crystal  symmetry  functional  mean Bader basin volume (Ta) [Å³]  mean Bader basin volume (Nb) [Å³]  mean Bader basin volume (Sn) [Å³]
NbSn4Ta  I4/mcm  r2SCAN  18.9  16.7  25.1